Simulation summary

Task: estimate the LAK on r2SCAN geometries result for an O atom (bonded to 2 Ga and 1 Zn; 3.41 Å from the defect) at an O vacancy holding one H (charge -1; as H on metal; the missing O was bonded to 2 In, 1 Ga and 1 Zn; nearest metals Zn at 1.8 Å, In at 1.8 Å, Ga at 1.9 Å, In at 2.7 Å and Ga at 3.3 Å) in a-InGaZnO₄ (cooling rate 270 K/ps) (remark: such values missed their lab check; a learned potential made the glass; it may ionize in a larger cell; metals trap two of the electrons, and in HSE06 such forms are almost never as stable as charge +1; includes a lasting rearrangement of the glass).
Answer: ¹⁷O quadrupolar coupling constant C_Q 4.74 MHz

Q: What does r²SCAN give for an O atom (bonded to 1 In, 1 Ga and 1 Zn; 3.45 Å from the defect) at interstitial H (charge -1; as H on metal; nearest metals Zn at 1.8 Å, In at 1.9 Å, Zn at 2.8 Å, Ga at 3.0 Å and Zn at 3.2 Å) in amorphous phase of In-Ga-Zn-O with 1:2:1 cation stoichiometry (remark: such values missed their lab check; a learned potential made the glass; usually not the lowest form at this charge; includes a lasting rearrangement of the glass)?
A: The ¹⁷O quadrupolar coupling constant C_Q is 4.98 MHz and the asymmetry η_Q of the quadrupole coupling tensor is 0.70.

Q: What does r²SCAN give for an O atom (bonded to 2 Ga and 1 Zn; 2.43 Å from the defect) at an O vacancy (charge +2; the missing O was bonded to 3 Ga; nearest metals Ga at 2.0 Å, Ga at 2.2 Å, Ga at 2.4 Å, Zn at 3.1 Å and Ga at 3.1 Å) in amorphous Ga-Zn oxide (Ga:Zn = 2:1) (remark: such values missed their lab check; a learned potential made the glass; the sign means little, as η is near 1)?
A: The ¹⁷O quadrupolar coupling constant C_Q is -5.74 MHz and the asymmetry η_Q of the quadrupole coupling tensor is 0.91.

Q: What does HSE06 on r2SCAN geometries give for an O atom (bonded to 3 In and 1 Ga; 3.04 Å from the defect) at interstitial H (charge +1; as a hydroxyl; nearest metals In at 2.5 Å, In at 2.6 Å, In at 2.8 Å, In at 2.9 Å and In at 2.9 Å) in amorphous indium gallium oxide with an atomic In:Ga ratio of 3:1 (remark: such values missed their lab check; a learned potential made the glass)?
A: The ¹⁷O quadrupolar coupling constant C_Q is 2.61 MHz.

Task: estimate the LAK on r2SCAN geometries result for an O atom (bonded to 1 In and 2 Ga at 1.85 to 2.12 Å) in amorphous indium gallium oxide with an atomic In:Ga ratio of 1:5 (defect-free, quenched sample 1) (remark: such values missed their lab check; a learned potential made the glass).
Answer: ¹⁷O quadrupolar coupling constant C_Q 5.82 MHz

Q: What does HSE06 on r2SCAN geometries give for an O atom (bonded to 1 In and 2 Ga; to 1 In, 2 Ga and 1 Zn without the defect; 2.15 Å from the defect) at an O vacancy (charge 0; the missing O was bonded to 2 In, 1 Ga and 1 Zn; nearest metals Zn at 1.4 Å, In at 2.3 Å, In at 2.4 Å, Ga at 2.4 Å and Zn at 3.5 Å) in amorphous phase of In-Ga-Zn-O with 2:1:1 cation stoichiometry (remark: such values missed their lab check; a learned potential made the glass; it may ionize in a larger cell)?
A: The ¹⁷O quadrupolar coupling constant C_Q is -4.01 MHz.

Task: estimate the r2SCAN with semicore states result for an O atom (bonded to 4 In at 2.15 to 2.35 Å) in amorphous phase of In-Ga-Zn-O with 2:1:2 cation stoichiometry (defect-free, quenched sample 3) (remark: such values missed their lab check; a learned potential made the glass).
Answer: ¹⁷O quadrupolar coupling constant C_Q -3.09 MHz

Q: What does HSE06 on r2SCAN geometries give for an O atom (bonded to 3 In and 1 Zn; 3.88 Å from the defect) at interstitial H (charge -1; as a hydroxyl; nearest metals In at 2.4 Å, In at 2.5 Å, Ga at 2.9 Å, Ga at 2.9 Å and In at 3.1 Å) in amorphous phase of In-Ga-Zn-O with 4:2:3 cation stoichiometry (remark: such values missed their lab check; a learned potential made the glass; it may ionize in a larger cell; metals trap two of the electrons, and in HSE06 such forms are almost never as stable as charge +1; includes a lasting rearrangement of the glass)?
A: The ¹⁷O quadrupolar coupling constant C_Q is -2.37 MHz.

Task: estimate the LAK on r2SCAN geometries result for an O atom (neighbours Zn at 1.94 Å (which has 4 O), In at 2.10 Å (5 O), In at 2.16 Å (5 O), Zn at 2.21 Å (4 O); 2.56 Å from the defect) at interstitial H (charge -1; as H on metal; nearest metals Zn at 1.6 Å, In at 2.1 Å, Zn at 2.6 Å, Zn at 3.2 Å and Zn at 3.2 Å) in amorphous indium zinc oxide with an atomic In:Zn ratio of 1:5 (remark: such values missed their lab check; a learned potential made the glass; usually not the lowest form at this charge).
Answer: ¹⁷O quadrupolar coupling constant C_Q 3.05 MHz and asymmetry η_Q of the quadrupole coupling tensor 0.86

Task: estimate the HSE06 on r2SCAN geometries result for an O atom (bonded to 1 In and 3 Zn at 1.98 to 2.14 Å) in amorphous In-Zn oxide (In:Zn = 1:3) (defect-free, quenched sample 4) (remark: such values missed their lab check; a learned potential made the glass).
Answer: ¹⁷O quadrupolar coupling constant C_Q -2.62 MHz

Q: What does r²SCAN give for an O atom (bonded to 1 In, 1 Ga and 2 Zn; 3.57 Å from the defect) at an O vacancy (charge 0; the missing O was bonded to 2 In and 2 Zn; nearest metals Zn at 1.7 Å, In at 1.8 Å, In at 2.0 Å, Zn at 2.4 Å and Zn at 3.1 Å) in amorphous phase of In-Ga-Zn-O with 5:1:6 cation stoichiometry (remark: such values missed their lab check; a learned potential made the glass)?
A: The ¹⁷O quadrupolar coupling constant C_Q is -2.19 MHz and the asymmetry η_Q of the quadrupole coupling tensor is 0.44.

Task: estimate the HSE06 on r2SCAN geometries result for an O atom (bonded to 1 Ga and 3 Zn; 3.92 Å from the defect) at interstitial H (charge +1; as a hydroxyl; nearest metals Ga at 2.4 Å, Zn at 2.4 Å, Ga at 2.6 Å, In at 2.9 Å and Ga at 3.1 Å) in amorphous phase of In-Ga-Zn-O with 1:3:6 cation stoichiometry (remark: such values missed their lab check; a learned potential made the glass).
Answer: ¹⁷O quadrupolar coupling constant C_Q 3.05 MHz

Q: What does LAK on r2SCAN geometries give for an O atom (bonded to 3 In and 1 Zn; 2.94 Å from the defect) at an O vacancy (charge 0; the missing O was bonded to 3 In; nearest metals In at 1.6 Å, In at 2.0 Å, In at 2.3 Å, In at 3.6 Å and In at 3.6 Å) in amorphous In-Zn oxide (In:Zn = 2:1) (remark: such values missed their lab check; a learned potential made the glass; it may ionize in a larger cell)?
A: The ¹⁷O quadrupolar coupling constant C_Q is -2.51 MHz.

Task: estimate the r2SCAN with semicore states result for an O atom (bonded to 3 In and 1 Zn at 2.09 to 2.39 Å) in amorphous phase of In-Ga-Zn-O with 2:1:3 cation stoichiometry (defect-free, quenched sample 2) (remark: such values missed their lab check; a learned potential made the glass).
Answer: ¹⁷O quadrupolar coupling constant C_Q -3.46 MHz

Task: estimate the r²SCAN result for an O atom (bonded to 2 In, 1 Ga and 1 Zn; 3.55 Å from the defect) at an O vacancy (charge +2; the missing O was bonded to 2 In, 1 Ga and 1 Zn; nearest metals Zn at 2.1 Å, In at 2.4 Å, Ga at 2.5 Å, In at 2.7 Å and Zn at 3.3 Å) in amorphous phase of In-Ga-Zn-O with 3:1:1 cation stoichiometry (remark: such values missed their lab check; a learned potential made the glass; includes a lasting rearrangement of the glass).
Answer: ¹⁷O quadrupolar coupling constant C_Q -1.80 MHz and asymmetry η_Q of the quadrupole coupling tensor 0.69

Q: What does LAK on r2SCAN geometries give for an O atom (bonded to 3 Ga at 1.82 to 2.04 Å) in amorphous Ga-Zn oxide (Ga:Zn = 5:1) (defect-free, quenched sample 2) (remark: such values missed their lab check; a learned potential made the glass)?
A: The ¹⁷O quadrupolar coupling constant C_Q is 3.44 MHz.